First-principles data

CaMn2SnO6 (R3), Co substituting for Mn (site 2 of 2), 1 in 8 / GGA-PBEsol (remark: doubtful: two programs disagree under PBEsol) / ΔE_sub 1.7 eV
ordered Ge0.125Si0.875 (No. 166), magnesium-on-silicon substitution (MgSi) (next to 6 Si), substituted fraction x = 1/28 / r²SCAN / ΔE_sub 0.0 eV